DFT results

(100) Co3Ni8 surface [No. 12], d_slab = 3.8 Å by PET-OMat-S (machine-learned potential) => surface energy 2.5 J m-2
MgRuCoSi [F-43m], (110) surface, 8.2 Å film by DFT-PBEsol => surface energy 1.9 J m-2
Co3Pt [I4/mmm], (100) surface, 3.6 Å film by r2SCAN+SOC (remark: doubtful: it includes the strain energy of another functional's geometry) => surface energy 2.2 J m-2
(11-20) SrIn5 surface [No. 191], d_slab = 10.3 Å by TM (remark: doubtful: it includes the strain energy of another functional's geometry) => surface energy 0.7 J m-2
Zr4NbPd3 [P4/mmm], (110) surface, 9.6 Å film by HSEsol (remark: doubtful: it includes the strain energy of another functional's geometry) => surface energy 1.8 J m-2
Sc2SbTe [P4/mmm], (110) surface, 5.8 Å film by DFT (r2SCAN) => surface energy 0.4 J m-2
(110) PbSe2 surface [No. 205], d_slab = 5.1 Å by SevenNet-l3i5 (machine-learned potential) => surface energy 0.2 J m-2
(110) Cd2SnO4 surface [No. 12], d_slab = 12.5 Å by hybrid DFT (HSE06) (remark: doubtful: the cells may differ in a second way, such as a distortion that only some of them made, so their differences needn't come from the stated change) => surface energy 0.5 J m-2
(001) fcc Rh surface, d_slab = 17.0 Å by CHGNet 0.3.0 (machine-learned potential) => surface energy 1.8 J m-2
(001) Au3Cu2 surface [No. 71], d_slab = 22.5 Å by DFT-PBEsol => surface energy 1.3 J m-2; vs experimental value: Cu0.4Au0.6 (alloy): mean surface energy = 0.91 J/m² (1123 K)
(110) Ti3Se4 surface [No. 12], d_slab = 10.0 Å by PET-OMat-S (machine-learned potential) => surface energy 0.7 J m-2
(010) CsRbTlBi surface [No. 44], d_slab = 15.7 Å by DFT (r2SCAN) => surface energy 0.2 J m-2
(110) Al2SiTe surface [No. 122], d_slab = 14.7 Å by DFT-PBEsol => surface energy 0.7 J m-2
(100) α-MoB surface, d_slab = 7.8 Å by r2SCAN+SOC (remark: doubtful: it includes the strain energy of another functional's geometry) => surface energy 3.8 J m-2
(100) MoNi5 surface [No. 65], d_slab = 3.6 Å by EAM (force field) => surface energy 1.9 J m-2
(110) MoP surface [No. 109], d_slab = 4.5 Å by r2SCAN+SOC => surface energy 2.1 J m-2